First-principles data

Within r2SCAN+rVV10, cubic ordered CdTe0.875S0.125 [No. 216] is found to have a shear modulus μ of 14 GPa and an elastic modulus (E) of 37 GPa.
monoclinic Sr3Cu2Ga3 [No. 12] was studied in r2SCAN, where its shear modulus μ equals 22 GPa and its elastic modulus (E) equals 56 GPa.
tetragonal Y2MgRh2 [No. 127] was studied in r2SCAN, where its shear modulus μ equals 29 GPa and its elastic modulus (E) equals 80 GPa.
Ca6Zn23 [Fm-3m] was studied in r2SCAN+rVV10, where its shear modulus μ equals 44 GPa and its elastic modulus (E) equals 108 GPa.